First-principles data

Task: estimate the DFT-HSE06 result for a single oxygen vacancy with an added NH unit near the amorphous HfO2/amorphous SiO2 heterointerface (0.3 Å deep in a-HfO2, measured from interface 1) (remark: one site in one model; shallow levels aren't counted; includes a wider rearrangement of the stack).
Answer: most stable defect charge state with the Fermi energy at the amorphous HfO2 valence-band edge 2 e and stable defect charge for the Fermi level at the bottom of the conduction band of amorphous HfO2 -2 e